Simulation summary

InNbS4 (I-4) | MACE-MPA-0 (machine-learned potential) | min. optical phonon freq. at Γ (imag. as negative) 61.98 cm^-1
orthorhombic Au3Cl2Br (Immm) | PET-OMat-S (machine-learned potential) | min. optical phonon freq. at Γ (imag. as negative) -178.2 cm^-1
1T-SnSe2 | rev-vdW-DF2 | min. optical phonon freq. at Γ (imag. as negative) 119.6 cm^-1
NbO2 (P42/mnm), on the lattice of VO2 | PET-OMat-S (machine-learned potential) (remark: doubtful: it relaxed to a cell whose proportions differ from the given one's by over 8%) | min. optical phonon freq. at Γ (imag. as negative) -196.0 cm^-1
Mg3Sb2P4 (P-43m), +1.2% biaxial strain in the (001) plane | MACE-MPA-0 (machine-learned potential) | min. optical phonon freq. at Γ (imag. as negative) 90.06 cm^-1
wurtzite AlN (P63mc), at 10 GPa | PBEsol | min. optical phonon freq. at Γ (imag. as negative) 233.8 cm^-1 | relative permittivity ε_r (electronic contribution, averaged over directions) 4.499 | directionally averaged long-wavelength refractive index 2.121 | double refraction (n_e − n_o) 0.054 [measured: AlN (P63mc) at ambient pressure: electronic permittivity 4.6, refractive index 2.15 (infrared)]
CaF2-type NiSi2, +3% uniaxial strain along [001], other dimensions held | LDA | min. optical phonon freq. at Γ (imag. as negative) 293.7 cm^-1
orthorhombic KLaHf2O6 (Amm2) | SevenNet-l3i5 (machine-learned potential) | min. optical phonon freq. at Γ (imag. as negative) -27.29 cm^-1
tetragonal WSi2 (I4/mmm), -0.5% biaxial strain in the (100) plane | MACE-MPA-0 (machine-learned potential) | min. optical phonon freq. at Γ (imag. as negative) 245.8 cm^-1
rhombohedral CdCl2 (R-3m), +1.5% biaxial strain in the (0001) plane | LDA | min. optical phonon freq. at Γ (imag. as negative) 137.5 cm^-1
orthorhombic Al3PAs2 (Imm2) | PBEsol | min. optical phonon freq. at Γ (imag. as negative) 92.18 cm^-1 | relative permittivity ε_r (electronic contribution, averaged over directions) 9.097 | directionally averaged long-wavelength refractive index 3.016
rhombohedral Ga2AsBr (R3m), +1% biaxial strain in the (0001) plane, other dimensions held | rev-vdW-DF2 | min. optical phonon freq. at Γ (imag. as negative) 35.91 cm^-1
trigonal ordered InP0.5Sb0.5 (P3m1) | PET-OMat-S (machine-learned potential) | min. optical phonon freq. at Γ (imag. as negative) 36.63 cm^-1
Al3NP2 (P3m1) | PET-MAD-S 1.6 (machine-learned potential) | min. optical phonon freq. at Γ (imag. as negative) 100.9 cm^-1
tetragonal CaCoO2 (P4/mmm) | PBE | min. optical phonon freq. at Γ (imag. as negative) 185.2 cm^-1
AlB2-type ScB2, +2% uniaxial strain along [11-20] | SevenNet-l3i5 (machine-learned potential) | min. optical phonon freq. at Γ (imag. as negative) 345.6 cm^-1
rhombohedral LiAgTaNbO6 (R3) | MACE-MPA-0 (machine-learned potential) | min. optical phonon freq. at Γ (imag. as negative) 66.96 cm^-1
rhombohedral ordered Mg0.5Hg0.5S (R3m), -1.6% uniaxial strain along [11-20] | LDA | min. optical phonon freq. at Γ (imag. as negative) 42.09 cm^-1
tetragonal P2Se (I41/amd) | PET-OMAD-S (machine-learned potential) | min. optical phonon freq. at Γ (imag. as negative) -39.51 cm^-1
TiSiO4 (P-6m2) | SevenNet-0+D3(BJ) (machine-learned potential) | min. optical phonon freq. at Γ (imag. as negative) -57.08 cm^-1
Ti2TaAg3 (P4/mmm) | SevenNet-l3i5 (machine-learned potential) | min. optical phonon freq. at Γ (imag. as negative) 56.22 cm^-1
FeRu (P4/mmm) | MACE-MPA-0 (machine-learned potential) | min. optical phonon freq. at Γ (imag. as negative) 148.2 cm^-1
orthorhombic ordered Hf0.75Ti0.25O2 (Amm2), on the lattice of Hf3ZrO8 | PBEsol | min. optical phonon freq. at Γ (imag. as negative) -167.3 cm^-1 | relative permittivity ε_r (electronic contribution, averaged over directions) 5.870
2H-WSe2 (P63/mmc), +3% shear strain between [1-100] and [0001] | PBE+D3(BJ) | min. optical phonon freq. at Γ (imag. as negative) 23.77 cm^-1 | relative permittivity ε_r (electronic contribution, averaged over directions) 13.10 | directionally averaged long-wavelength refractive index 3.619 [measured: unstrained WSe2 (P63/mmc): refractive index 4.5]